When Y substituting for Sc in a sheet of ScI3 (1 in 8) is calculated with r2SCAN meta-GGA, the energy of substitution is -0.8 eV.

We ran HSE12s on the orthorhombic Sc$_3$CoCu$_2$ (010) surface (Cmmm) (6.7 Å thick film) (remark: doubtful: it includes the strain energy of another functional's geometry) and found that its surface energy γ is 1.3 J m-2.

We ran HSE12s on the orthorhombic PtPd$_5$GeSi$_2$ (010) surface (Amm2) (5.6 Å thick film) and found that its D(E) averaged from about 0.2 eV below to about 0.2 eV above E$_F$ is 0.173 states/eV per atom.

When the cubic Ca$_2$NF (001) surface (Fd$\bar{3}$m) (4.9 Å thick film) is calculated with DFT (PBEsol), the surface energy γ is 0.6 J m-2.

When a silver-on-copper substitution ($\mathrm{Ag_{Cu}}$) in tetragonal Cu$_2$MnGeSe$_4$ (I$\bar{4}$2m) (sublattice concentration 1/8) is calculated with DFT (PBEsol), the D(E) averaged from about 0.4 eV below to about 0.4 eV above E$_F$ is 0.227 states/eV per atom, the spin polarization near the Fermi level is 13.13 %, the total magnetization of the cell is 19.01 μ_B and the maximum site-projected spin moment is 4.038 μ_B.

We ran r2SCAN meta-GGA on a selenium-on-sulfur substitution ($\mathrm{Se_{S}}$) in a sheet of CoTeS (sublattice concentration 1/12) and found that its energy of substitution is 0.1 eV.

When InAl2NP2 (Imm2) is calculated with DFT (PBEsol), the volume per atom is 18 Å³ per atom.

We ran HSE06 hybrid DFT on N substituting for O (2-fold site) in CdPtRh2O6 (Cmmm) (1 in 24) and found that its D(E) averaged from about 0.4 eV below to about 0.4 eV above E$_F$ is 0.222 states/eV per atom.

We ran r2SCAN meta-GGA on a palladium-on-iridium substitution ($\mathrm{Pd_{Ir}}$) in tetragonal BaIrSnGe (P4/nmm) (sublattice concentration 1/8) and found that its lattice parameter a is 4.216 angstrom, its lattice parameter c is 12.17 angstrom, its doped-site bond distance d$_{avg}$, averaged over the 4 nearest neighbours is 2.512 angstrom and its relative change in volume per atom is -0.009 %.

When the (110) surface of NbVMo2 (Fm-3m) (8.8 Å film) is calculated with HSE06 hybrid DFT, the D(E) averaged from about 0.2 eV below to about 0.2 eV above E$_F$ is 0.705 states/eV per atom.

When the hexagonal Be$_2$Re (10$\bar{1}$0) surface (P6$_3$/mmc) (7.5 Å thick film) is calculated with r2SCAN meta-GGA, the D(E) averaged from about 0.2 eV below to about 0.2 eV above E$_F$ is 0.483 states/eV per atom.

We ran r2SCAN+D4 on a bismuth-on-tellurium substitution ($\mathrm{Bi_{Te}}$) in cubic K$_3$TeH (Pm$\bar{3}$m) (sublattice concentration 1/8) (remark: doubtful: differences from other cells or methods may come from unequal k-meshes, smearings or other settings) and found that its maximum site-projected spin moment is 0.629 μ_B.